When the F dopant at the O site of amorphous Ga-Zn-O with cation ratio Ga:Zn = 1:2 (n-type limit (EF at the CBM), chemical potentials set by ½F₂ and ½O₂, original first shell of the O site: Ga at 1.85 Å, Zn at 1.97, 2.02 and 2.12 Å) is calculated with r2SCAN (remark: a learned potential made the glass; not checked against measurements; one site in one model), the defect formation energy E^f[X^q] for q = +1 is -0.93 eV and the defect formation energy E^f[X^q] for q = -1 is -0.03 eV. When Ru migration by the vacancy mechanism in Au in Fm-3m (path: the lowest for long-range travel, on Au's site, paired with a vacancy of Au) is calculated with RPBE, the diffusion energy barrier is 1.18 eV. We ran LAK on r2SCAN geometries on an In atom (neighbours O at 2.08, 2.13, 2.13 and 2.13 Å; H at 1.83 Å; nearest metal In at 3.07 Å; 1.83 Å from the defect) at an O vacancy holding one H (charge +1; as H on metal; the missing O was bonded to 3 In; nearest metals In at 2.0 Å, In at 2.3 Å, In at 2.4 Å, In at 3.1 Å and In at 3.6 Å) in amorphous In-Ga-Zn oxide (In:Ga:Zn = 10:1:1) (remark: such values missed their lab check, which had only other elements; a learned potential made the glass) and found that its ¹¹⁵In quadrupolar coupling constant C_Q is 317 MHz and its EFG asymmetry parameter η is 0.47. We ran PBEsol on HSE06+D3(BJ) geometries on the model's 45 Sn atoms bonded to four O in the SnO in a stack of amorphous Al₂O₃ film on SnO(001) (remark: atoms' shifts narrowly missed their lab check; one small model of the interface) and found that its average initial-state binding-energy shift ΔEB of the Sn 3d level from its mean in the interior of the SnO is -0.01 eV, its lower end of the range of initial-state Sn 3d binding energy shifts from the average line inside the SnO is -0.17 eV and its max ΔBE(Sn 3d), initial state only, vs. the mean line inside the SnO is 0.13 eV. We ran transition-state theory on r2SCAN+rVV10 on the reaction O-H* + HfCl4 → O-HfCl3* + HCl at a full inhibitor layer of (dimethylamino)trimethylsilane (bound by SiMe3(NMe2) + H* → SiC3H9* + C2H7N; 3.4 per nm²) on amorphous InGaZnO₄ with 6.9×10¹⁴ OH/cm² (1.16 nm² surface unit cell, gas-phase pressure of 10 Pa) (remark: not checked against measurements; a product has no bond to the surface, and might desorb; a surface atom is drawn up, over an unknown barrier; from a constrained structure, not a true saddle; one patch of a glass that a learned potential made; the slab has a lower form; the true top may be higher; with estimated vibrations) and found that its log10 of the site-normalized net reaction rate in s⁻¹ at 150 °C, with competing channels neglected is -16.3, its log10 of the site-normalized net reaction rate in s⁻¹ at 250 °C, with competing channels neglected is -13.5 and its log10 of the site-normalized net reaction rate in s⁻¹ at 350 °C, with competing channels neglected is -11.7. We ran binary-encounter-Bethe (BEB) theory on Hartree-Fock orbitals with an ωB97M-V threshold on gaseous ClOF (name: fluorooxochlorine) (remark: not checked against measurements) and found that its total electron impact ionisation cross-section at 100 eV is 5.06 Å², its total electron impact ionisation cross-section at 200 eV is 4.45 Å², its total electron impact ionisation cross-section at 500 eV is 2.84 Å² and its total electron impact ionisation cross-section at 1000 eV is 1.78 Å². When the tetragonal (P42/nmc) phase of ZrO₂ doped with Nd on 6.25% of cation sites, with 1.56% of the O sites vacant for charge compensation (coherent with the (111) plane of the polar phase at 0% biaxial strain, in its own most stable orientation, one SQS supercell (Zr₃₀Nd₂O₆₃)) is calculated with r2SCAN+rVV10 (remark: the tetragonal cell is distorted, and is tetragonal only on average), the ⟨Z*⟩ of Nd is 4.13 e, the ⟨Z*⟩ of Zr is 5.41 e and the ⟨Z*⟩ of O is -2.71 e. When CH2C(O)CO adsorbed on Cu(111) is calculated with rev-vdW-DF2, the nearest surface Cu distance from adsorbate C is 1.98 Å, the nearest surface Cu distance from adsorbate O is 2.02 Å, the carbon–hydrogen bond length in the adsorbate is 1.09 Å, the r_max(C–C), adsorbate-internal bonds is 1.55 Å and the longest C-O bond length in the adsorbate is 1.28 Å. We ran HSE06-D3(BJ)//r2SCAN+rVV10 on the reaction SiH3Cl(g) → SiH2Cl* + H* (dissociative adsorption) at two neighbouring rebonded atoms at a step's foot (bare Si and bare Si) on otherwise H-covered Si(001)-2×1 with rebonded SB steps (4.73 nm² cell) (remark: r2SCAN+rVV10 missed its lab check on barriers; a barrierless path may exist) and found that its Ea from the adsorbed state is 0.02 eV, its TS energy vs. separated reactants is -0.44 eV, its activation energy for the back reaction is 2.28 eV and its overall kinetic barrier (largest cumulative energy climb between any state and a later one) is 0.02 eV. When an O atom (bonded to 2 Si at 1.67 to 1.72 Å and 1 In at 2.28 Å; 4.9 Å from the defect's centre; 1.8 Å into the amorphous SiO2 from the interface) at an O vacancy (charge +2; 0.4 Å into the amorphous SiO2 from the interface) in a stack of a-SiO₂ on a-InGaZnO₄ (model 2) is calculated with PBEsol ΔSCF on HSE06 geometries (remark: atoms' shifts narrowly missed their lab check; one small model of the interface; includes a wider rearrangement of the stack), the EB(O 1s, with defect) − EB(O 1s, same atom without defect) is 1.35 eV, the O 1s core-level shift in the initial-state approximation, with respect to the same atom in the absence of the defect is 1.80 eV and the final-state contribution to the O 1s core-level shift relative to the same atom without the defect is -0.45 eV. When the dissociation of adsorbed PH into adsorbed H and P on Al-terminated θ-CuAl₂(001) is calculated with RPBE//rev-vdW-DF2 (remark: not checked against measurements), the reaction energy for separately adsorbed reactants and products is -0.40 eV. When one HCl molecule in SiO₂ glass with six Si atoms per OH group (represented by Si₃₆O₇₅H₆) (diffusion bottleneck of a single cell, in an Si7O7 ring, centered 2 Å from the closest atom of the guest-free glass, closest contact d(H–O) = 1.82 Å) is calculated with rev-vdW-DF2 on r2SCAN+rVV10 geometries (remark: not checked against measurements; the glass is a bond-switching model; a lower path may be missing), the overall permeation barrier along the optimal minimum-energy path (MEP) through the glass, referenced to the isolated gas species is 1.44 eV and the overall diffusion barrier along the optimal minimum-energy path (MEP) through the glass, referenced to the lowest-energy site is 1.91 eV. When the nickel interstitial in ferroelectric orthorhombic hafnium oxide (at the lowest point of the migration energy curve) is calculated with HSE06 (remark: not checked against measurements), the minimum principal component of the elastic dipole tensor for q = 0 (positive = expansive) is 6.9 eV, the P2 (q = 0), elastic dipole tensor eigenvalue with P1 ≤ P2 ≤ P3 (positive for expansion) is 11.4 eV and the largest eigenvalue of the defect force-dipole tensor at charge 0 (positive when the defect expands the lattice) is 13.4 eV. We ran r2SCAN on an O atom (bonded to 3 Ga and 1 Zn; to 2 Ga and 1 Zn without the defect; 2.83 Å from the defect) at interstitial H (charge -1; as H on metal; nearest metals Ga at 1.6 Å, Zn at 1.8 Å, Ga at 2.9 Å, Ga at 3.2 Å and Zn at 3.2 Å) in amorphous Ga-Zn-O with Ga:Zn = 2:1 (remark: not checked against measurements; a learned potential made the glass; usually not the lowest form at this charge; includes a lasting rearrangement of the glass; without the cell's charged background, about 0.2 eV higher per unit of positive charge; with the core hole its sign may differ) and found that its initial-state ΔBE(O 1s) vs. the O mean in the defect-free film is -0.69 eV and its O 1s binding energy shift without final-state effects, relative to the same atom in the absence of the defect is -0.17 eV. We ran HISS + transition-state theory with a kT/h prefactor on V_N near the Si₃N₄/GaN interface on the polar faces of GaN (1.8 Å into the amorphous Si3N4 from interface 2, the N face, (000-1), of GaN against Si3N4, total charge +2, reaction: H in the N vacancy → the vacancy + H on a nearby anion) (remark: one path at one site in one model; not checked against measurements) and found that its common logarithm of the forward rate coefficient in s⁻¹, with zero-point correction, at 125 °C is -27.7, its common logarithm of the forward rate coefficient in s⁻¹, with zero-point correction, at 400 °C is -10.9, its log10 of the ZPE-corrected reverse rate constant in s⁻¹ at 125 °C is -3.0 and its log10 of the ZPE-corrected reverse rate constant in s⁻¹ at 400 °C is 3.7. We ran HSE06 on r2SCAN geometries on bulk SnO₂ (P42/mnm) in which As substitutes for 6.25 mol% of the Sn (dopant density 1.7×10²¹ cm⁻³) (neutral dopants on a regular lattice, r2SCAN cell of the dopant-free crystal, SOC off) (remark: this method missed its lab check) and found that its theoretical Δ(EC − EV) on doping for the host-like band edges is -0.647 eV. When the B step edge (close-packed, triangular microfacet) on the (111) face of nickel disilicide (fluorite structure, unreconstructed, terrace ending in a whole Si-Ni-Si layer, one layer high, from the vicinal (221) surface with terraces 11.0 Å wide, third lowest-energy edge termination in PBEsol at midway chemical potentials, whose least coordinated atom is Si with 4 neighbours, with 1 more Si atom per period than the crystal and its terraces would have) is calculated with RPBE on rescaled PBEsol geometries (remark: the same calculation in r2SCAN+rVV10 missed its lab check), the formation energy per step period at the center of the chemical potential range bounded by the pure elements is 877 meV, the step energy per unit length at chemical potentials midway between the pure-element limits is 226.5 meV/Å, the nickel-rich step-edge formation energy per repeat (μ_Ni at its pure-element value) is 1111 meV and the silicon-rich step-edge formation energy per repeat (μ_Si at its pure-element value) is 643 meV. When LaScO₃ crystallized in a perovskite lattice (monodomain epitaxial (111) film, misfit strain -2%, P21/c symmetry, a ≤ b ≤ c in pseudocubic notation, at 0 K and constant strain) is calculated with PBEsol (remark: not checked against measurements), the minimum eigenvalue of the total (electronic + ionic) dielectric tensor is 27.0, the intermediate principal static dielectric constant is 29.7 and the static relative permittivity εr (maximum principal value) is 29.8. When an O atom (bonded to 2 In and 1 Ga; 3.53 Å from the defect) at interstitial H (charge +1; as a hydroxyl; nearest metals Ga at 2.7 Å, In at 2.8 Å, In at 2.8 Å, In at 2.8 Å and Zn at 2.9 Å) in amorphous indium gallium zinc oxide with an atomic ratio of In:Ga:Zn = 3:1:2 is calculated with r2SCAN (remark: such values missed their lab check; a learned potential made the glass; includes a lasting rearrangement of the glass), the ¹⁷O quadrupole coupling constant (C_Q) is 4.25 MHz and the EFG asymmetry parameter η is 0.18. We ran LAK with a full core hole on r2SCAN geometries on an O atom (neighbours In at 2.08 Å (which has 5 O), In at 2.08 Å (5 O), In at 2.30 Å (6 O)) in In₂O₃ in the amorphous phase (defect-free, melt-quenched sample 3, broadened by 1 eV, energy scale aligned to the experimental peak of ZnO) (remark: such values missed their lab check; a learned potential made the glass) and found that its X-ray absorption onset E_onset at the O K edge (0.25 Mb criterion) is 530.59 eV, its O K-edge XAS intensity-weighted average energy (IWAE, 528–548 eV) is 538.10 eV, its O K-edge XAS peak position (1st of 3 peaks) is 532.7 eV, its O K-edge absorption peak energy (2nd of 3 peaks) is 537.2 eV and its O K-edge XAS peak energy E_peak (3rd of 3) is 545.2 eV. We ran r2SCAN on vacancy-assisted diffusion of substitutional chromium on titanium sites in C54 titanium disilicide (path: the lowest for long-range travel along one line) (remark: not checked against measurements) and found that its diffusion energy barrier is 4.01 eV. When the isolated neutral N–Cu diatomic system (for the lowest-energy unrestricted determinant found) is calculated with scalar-relativistic r2SCAN, the number of unpaired electrons (nα − nβ) at r = 1.5 Å is 2. When a ruthenium substitutional on nickel in nickel monoaluminide in #221 (Δμi ≤ 0 and vacancy E_f ≥ 0 as the only bounds on the rich limits, no limits from other compounds) is calculated with optB86b-vdW on r2SCAN geometries (remark: not checked against measurements), the dissolution energy of Ru from bulk Ru (Ni-rich) is 0.08 eV and the dissolution energy of Ru from bulk Ru (Al-rich) is -0.99 eV. We ran PBEsol on the 8-formula-unit BaZrO₃ perovskite supercell with 4 Ca substituted for Ba (single SQS cell, stress σ = 0, SG Pm, pseudocubic setting with a ≤ b ≤ c) (remark: not checked against measurements; the perovskite cell's tilts and polarity may come from its cation order; the cell is polar, so this may be a frozen ferroelectric's response; includes local shifts around the defects) and found that its formal-charge ionic polarization is 8.0 μC cm⁻². When scandium ad-atom on a single freestanding sheet of 2H-phase WS₂ is calculated with rev-vdW-DF2 (remark: such values missed their lab check), the (-1/0) charge transition level above the VBM is 2.00 eV, the (-1/0) charge transition level below the CBM is -0.14 eV and the ε(0/-1) − E_vac is -3.93 eV. We ran B2GP-PLYP-D3(BJ)//ωB97X-D3(BJ) on the gas-phase dissociative ionization e⁻ + Ni(allyl) → Ni + allyl⁺ + 2 e⁻ (remark: not checked against measurements) and found that its thermodynamic threshold (T = 0 K) is 9.89 eV. When the isolated neutral Se–Ru diatomic system (lowest-energy state found, μ > 0 for Ru(δ+) polarity) is calculated with scalar-relativistic r2SCAN, the μ(R = 1.3 Å) is -1.18 D, the μ(R = 1.4 Å) is -0.65 D, the μ(R = 1.5 Å) is -0.26 D, the μ(R = 1.6 Å) is 0.07 D, the μ(R = 1.8 Å) is 1.96 D and the μ(R = 2 Å) is 2.77 D. We ran r2SCAN on O_i in a-In-Ga-Zn-O (In:Ga:Zn = 1:1:4) (at a site where it rests at charge 0 as a peroxide ion, with O bonded to Zn at 2.02 Å, Zn at 2.06 Å, In at 2.62 Å, and O bonded to Zn at 2.03 Å, Zn at 2.05 Å, Zn at 2.10 Å) (remark: a learned potential made the glass; not checked against measurements, and a related check on crystals missed; a single hole may be bound too weakly; one site in one model) and found that its effective U parameter (correlation energy) is 0.13 eV. When coherently strained W on V(110) is calculated with RPBE (remark: the same calculation in r2SCAN+rVV10 missed its lab check on wetting), the energy cost per film atom of growing monolayer 1 from strain-free bulk metal (negative when wetting is favoured) is 0.17 eV, the layer-resolved formation energy per atom, ML 2, relative to unstrained bulk metal is 0.27 eV, the layer-resolved formation energy per atom, ML 3, relative to unstrained bulk metal is 0.23 eV, the change in surface free energy from the first ML at 0 K, with the metal chemical potential set to the bulk metal is 0.43 J m⁻², the binding energy per atom of the first monolayer relative to free atoms (positive = bound) is 7.48 eV and the energy change per atom on swapping the first monolayer with the substrate's outermost layer is -0.08 eV. When F_i in a-In-Ga-O (In:Ga = 1:1) (defect charge -1, fluoride anion with In–F bonds of 2.17 Å, 2.24 Å and 2.33 Å) is calculated with r2SCAN (remark: a learned potential made the glass), the highest defect-mode frequency in the harmonic, fixed-host approximation is 363 cm^-1 and the atoms-in-molecules (AIM) charge on that fluorine atom is -0.80 e. We ran r2SCAN on a substrate-free layer, 0.76 nm thick, parallel to the (100) plane of rhodium in #225 (thickness: 4 atomic layers, adsorbate: H (ordered, top side only), coverage: 6.9 atoms/nm²) (remark: magnetic here, unlike the bulk, perhaps spuriously) and found that its optimized spacing between layers 1 and 2, counted from the top surface is 1.849 Å, its optimized spacing between layers 2 and 3, counted from the top surface is 1.922 Å and its optimized spacing between layers 3 and 4, counted from the top surface is 1.832 Å. We ran LDA on rutile-type TiO₂ with 1 Ge substituted for Ti per 8 formula units ((110) layer lattice-matched to MoO₂ by in-plane strain, Cm symmetry, axes labeled as in ideal rutile with a no longer than b) (remark: not checked against measurements; for one orientation of the dopants; the cell is polar, so this may be a frozen ferroelectric's response; undoped rutile TiO2 comes out much too soft; includes local shifts around the defects) and found that its formal-charge ionic polarization is 1.5 μC cm⁻².